Q: What does r²SCAN+rVV10 give for Ca3Al2P4 (space group C2/c)?
A: The cell volume per atom is 22.1 Å³ per atom.

Task: estimate the DFT (r2SCAN) result for ScIr2B2 (space group Fddd).
Answer: magnetic moment per atom 0.00 Bohr magnetons per atom

Q: What does Boltzmann equation in r²SCAN give for LaHfSbO6 (space group P312)?
A: The wave-like tunneling fraction of the lattice thermal conductivity at 300 K from the Boltzmann transport equation with r2SCAN is 2.91 %, the lattice thermal conductivity anisotropy ratio κ_max/κ_min at 300 K (BTE, r2SCAN) is 1.43, the lattice thermal conductivity along the least conductive direction at 300 K (BTE, r2SCAN) is 4.72 W/m·K, the mean relative phonon linewidth at 300 K (BTE, r2SCAN) is 1.35 % and the average κL at 300 K (BTE, r2SCAN) is 6.06 W/m·K.

Task: estimate the DFT (PBEsol) result for Sc10Ga3Sb3 (space group P-62m).
Answer: compression modulus 81 GPa

Task: estimate the DFT (r2SCAN) result for Ti3Au (space group Cmcm).
Answer: calculated band gap Eg 0.00 eV
Measurements on Ti3Au (A15, Pm-3n) find a band gap of 0 eV (a metal, no gap).

Task: estimate the the Boltzmann equation for a metal (r²SCAN, scaled by Ziman's formula, with PBEsol's spin-orbit correction) result for Nb5W (space group Cmmm).
Answer: Ziman resistivity ρe-ph at T = 77 K (r²SCAN plus SOC correction, if any) 3.03 μΩ·cm

Task: estimate the DFT (r2SCAN) result for Nd2Ta2O7Cl2 (space group C2/m).
Answer: E_f -3.28 eV per atom

Q: What does DFT (r2SCAN) give for Bi3Mo2SbO12 (space group P1)?
A: The κL along a at 300 K (BTE, r2SCAN) is 1.62 W/m·K, the lattice contribution to the thermal conductivity along b at 300 K (Boltzmann transport, r2SCAN meta-GGA) is 1.74 W/m·K, the lattice thermal conductivity along the c axis at 300 K (BTE, r2SCAN) is 1.19 W/m·K, the Λ at κ_cum/κL = 0.5 (r2SCAN phonon BTE, 300 K) is 2.2 nm, the r2SCAN-BTE orientationally averaged lattice thermal conductivity at 300 K in the isotopically pure limit is 1.48 W/m·K and the proportion of heat-carrying phonon scattering due to four-phonon interactions in an r2SCAN BTE calculation at 300 K is 16.7 %.

Q: What does Boltzmann equation in r²SCAN, with Rh's mass set to 27 give for BeRh2O4 (space group Pnma) (temperature: 300, mass of: Rh, mass: 27.0)?
A: The orientation-averaged phonon thermal conductivity at 300 K from the Boltzmann transport equation using r²SCAN and a modified mass for one element is 86.38 W/m·K, the largest principal value of the r2SCAN BTE lattice thermal conductivity tensor at 300 K with the mass of one element artificially altered is 91.49 W/m·K, the lattice thermal conductivity along the least conductive direction at 300 K (BTE, r2SCAN, one element's atomic mass modified) is 80.76 W/m·K, the κL,max/κL,min at 300 K (r²SCAN, BTE, mass of one element modified) is 1.13, the isotopically pure average lattice thermal conductivity at 300 K (r2SCAN, BTE, one element's mass changed) is 87.02 W/m·K and the average phonon linewidth-to-frequency ratio at 300 K from the r2SCAN Boltzmann transport equation with the mass of one element modified is 0.20 %.

Q: What does DFT (r2SCAN) give for Ti8Al4C3O (space group P63/mmc)?
A: The mass density is 4.16 g/cm³, the energy above the lowest-energy combination of other phases is -8 meV per atom, the crystal binding energy relative to isolated atoms is 5.87 eV per atom and the electronic density of states at the Fermi level N(EF) is 0.44 per eV per atom.

Task: estimate the rVV10 result for As3Te2S (space group P-3m1).
Answer: magnetic moment per atom 0.00 Bohr magnetons per atom

Task: estimate the DFT (r2SCAN) result for a (1 1 1)-oriented surface of Na4GaAl2Ge3O12Br (space group Cc) (remark: may be polar).
Answer: surface formation energy 1.20 J/m2

Task: estimate the DFT (r2SCAN) result for a (0 0 1)-oriented surface of FeB-type titanium monosilicide (space group Pnma).
Answer: work function 3.95 eV

Q: What does DFT (r2SCAN) give for ScTiAs (space group I4/mmm)?
A: The second-largest principal plasma energy ħω_p as a fraction of the largest is 1, the solar absorptance of a flat surface is 50 %, the luminous transmittance in daylight (200 nm film) is 0.00 %, the −ε1/ε2 at 555 nm is 0.00, the reflectivity R(λ = 555 nm) is 46 % and the difference in reflectivity between polarization directions at a wavelength of 555 nm is 3 points.

Task: estimate the vdW-DF3-opt2 result for La4NCl5 (space group C2/m).
Answer: cell volume per atom 26.1 Å³ per atom

Task: estimate the DFT (r2SCAN) result for Ti6Ge5 (space group Ibam).
Answer: 300 K resistivity of 8-nm-wide square nanowires from r2SCAN, corrected for spin-orbit interaction where applicable 97.6 μΩ·cm, Drude momentum relaxation time of electrons at 300 K in r2SCAN, with any spin-orbit coupling correction included 6.7 fs, Ziman resistivity ρe-ph at T = 77 K (r²SCAN plus SOC correction, if any) 23.20 μΩ·cm, ωp (r2SCAN + SOC correction, if any) 2.05 eV, temperature coefficient of the phonon-limited resistivity at 300 K (r2SCAN, with any spin-orbit correction) 0.373 % per K and resistivity anisotropy ρ_max/ρ_min (r2SCAN, with any spin-orbit correction) 5.71

Task: estimate the r²SCAN with the gap of HSE06, with independent particles result for Ga4SnSb2Te (space group I-4).
Answer: optical constant k of the film at 365 nm 2.05 and n_film(365 nm) 3.77

Q: What does DFT (r2SCAN) give for NaLiHfO3 (space group C2/c)?
A: The E_f is -2.90 eV per atom.

Task: estimate the r²SCAN+U result for Zn4V2O9 (space group P2_1).
Answer: mass density 4.67 g/cm³ and energy above the lowest-energy combination of other phases 8 meV per atom

Task: estimate the r²SCAN+rVV10 result for LuAl3C3 (space group Pbca).
Answer: mass density 5.75 g/cm³, energy above the lowest-energy combination of other phases -88 meV per atom and crystal binding energy relative to isolated atoms 6.05 eV per atom

Q: What does G₀W₀@r²SCAN give for GeSi7 (space group P-43m)?
A: The calculated Eg (G0W0, target gap for shifting the spectrum) is 1.12 eV and the calculated Eg (G0W0) is 1.12 eV.

Task: estimate the DFT (r2SCAN) result for a (0001)-oriented surface of Cu3ScSe3 (space group R-3).
Answer: surface formation energy 0.31 J/m2

Task: estimate the DFT (r2SCAN) result for CdHfN2 (space group P3m1).
Answer: κL along a at 300 K (BTE, r2SCAN) 8.39 W/m·K, lattice contribution to the thermal conductivity along b at 300 K (Boltzmann transport, r2SCAN meta-GGA) 8.39 W/m·K, lattice thermal conductivity along the c axis at 300 K (BTE, r2SCAN) 5.70 W/m·K, Λ at κ_cum/κL = 0.5 (r2SCAN phonon BTE, 300 K) 24.5 nm, r2SCAN-BTE orientationally averaged lattice thermal conductivity at 300 K in the isotopically pure limit 7.56 W/m·K and proportion of heat-carrying phonon scattering due to four-phonon interactions in an r2SCAN BTE calculation at 300 K 9.1 %

Task: estimate the hybrid DFT (HSE06) result for V2OF5 (space group P1).
Answer: calculated band gap Eg 2.47 eV